Calculations on V3Al in Cmmm with PBEsol yield an EPC constant λ of 0.789 and an electronic mean free path at T = 300 K of 2.312 nm.
With HSE06, we obtain for CdCu2S2Se2Sn in C2 a computed E_g of 1.0 eV.